- 5-layer stack of WSe2 in AbA BcB CaC AbA CaC stacking, stacking order: bottom → top, anions: uppercase: r²SCAN+rVV10 interplanar spacing across the van der Waals gap between layers 1 and 2 from the bottom 3.277 Å, interplanar spacing across the van der Waals gap between layers 2 and 3 from the bottom 3.270 Å, interplanar spacing across the van der Waals gap between layers 3 and 4 from the bottom 3.270 Å, interplanar spacing across the van der Waals gap between layers 4 and 5 from the bottom 3.278 Å
- 5-layer stack of WS2 in AbA CaC AbA BcB CaC stacking, stacking order: bottom → top, anions: uppercase: rev-vdW-DF2 (remark: not checked against measurements) interplanar spacing across the van der Waals gap between layers 1 and 2 from the bottom 3.051 Å, interplanar spacing across the van der Waals gap between layers 2 and 3 from the bottom 3.050 Å, interplanar spacing across the van der Waals gap between layers 3 and 4 from the bottom 3.050 Å, interplanar spacing across the van der Waals gap between layers 4 and 5 from the bottom 3.051 Å
- 5-layer stack of MoS2 in AbA BcB CbC AcA CaC stacking, stacking order: bottom → top, anions: uppercase: r²SCAN+rVV10 interplanar spacing across the van der Waals gap between layers 1 and 2 from the bottom 3.098 Å, interplanar spacing across the van der Waals gap between layers 2 and 3 from the bottom 3.108 Å, interplanar spacing across the van der Waals gap between layers 3 and 4 from the bottom 3.090 Å, interplanar spacing across the van der Waals gap between layers 4 and 5 from the bottom 3.117 Å
- 4-layer stack of BN in Ab Bc Cb Ac stacking, stacking order: bottom → top, anions: uppercase: r²SCAN+rVV10 interplanar spacing across the van der Waals gap between layers 1 and 2 from the bottom 3.279 Å, interplanar spacing across the van der Waals gap between layers 2 and 3 from the bottom 3.279 Å, interplanar spacing across the van der Waals gap between layers 3 and 4 from the bottom 3.279 Å